r2SCAN molecular dynamics run on initially bare monoclinic HfO2(-111), then modified (O replaced by 2 F: 5.3 per nm²), recoil ejection of HfF from the surface, kick along the outward normal to the group HfF as a whole, which has 3 Hf-O and 4 Hf-F bonds to the surface and whose Hf lies 1.86 Å below the highest atom, 1.31 nm² cell at 0 K, one trajectory after a recoil of 20.54 eV (remark: may be off, as the trajectory didn't conserve energy well) finished: kinetic energy of the HfF along the normal (at 113.55 fs) = 3.54 eV, kinetic energy of the HfF along the normal (at 142.77 fs) = 2.99 eV, kinetic energy of the HfF along the normal (at 171.8 fs) = 3.55 eV, kinetic energy of the HfF along the normal (at 198.38 fs) = 2.30 eV, kinetic energy of the HfF along the normal (at 234.59 fs) = 2.22 eV